Computed values

gallium aluminum phosphide Ga2AlP3 (F222) | PBEsol | ρ: 4.486 g/cm³ | average distance from each atom to its closest neighbor: 2.478 Å | cell parameter a: 2.790 Å | unit cell dimension b: 6.765 Å | c: 20.34 Å | average P-site bond length (6 nearest neighbors): 2.593 Å
NbNO2F6 (C2/m), under an applied pressure of 0.5 GPa | r2SCAN+D3(BJ) | ρ: 3.263 g/cm³ | smallest first-neighbour distance of fluorine: 1.895 Å
ordered Ta0.75Nb0.25C (Fmm2) | r2SCAN | ρ: 12.31 g/cm³ | average distance from each atom to its closest neighbor: 2.265 Å | cell parameter a: 5.724 Å | unit cell dimension b: 6.099 Å | c: 10.56 Å | average Ta-site bond length (6 nearest neighbors): 2.267 Å
L12 FePd3 (Pm-3m), uniaxial strain ∥ [110]: -2.4% | PBEsol | ρ: 11.18 g/cm³ | average distance from each atom to its closest neighbor: 2.644 Å | smallest first-neighbour distance of palladium: 2.644 Å | maximum distance from Pd to its first-shell neighbors: 2.713 Å | avg. transverse strain ε_T: 0.738 %
BeAu2SiTe4 (I-42m) | r2SCAN | ρ: 7.043 g/cm³ | average distance from each atom to its closest neighbor: 2.570 Å | cell parameter a: 5.929 Å | c: 12.63 Å | average Au-site bond length (4 nearest neighbors): 2.706 Å
Ta2Ir5Mn (Amm2) | PBEsol | ρ: 19.80 g/cm³ | average distance from each atom to its closest neighbor: 2.689 Å | cell parameter a: 4.430 Å | unit cell dimension b: 5.503 Å | c: 9.481 Å | average Mn-site bond length (12 nearest neighbors): 2.727 Å
SmSF (R-3m) | PBEsol | ρ: 5.625 g/cm³ | average distance from each atom to its closest neighbor: 2.430 Å | cell parameter a: 4.474 Å | c: 20.58 Å | average S-site bond length (4 nearest neighbors): 2.736 Å; vs experiment: SmSF (tetragonal PbFCl type, P4/nmm): density 6.49 g/cm³ (X-ray density)
lanthanum bismuth indium oxide La2Bi2In2O (I4/mmm) | r2SCAN | ρ: 7.577 g/cm³ | average distance from each atom to its closest neighbor: 2.697 Å | cell parameter a: 5.102 Å | c: 15.85 Å | average Bi-site bond length (2 nearest neighbors): 2.551 Å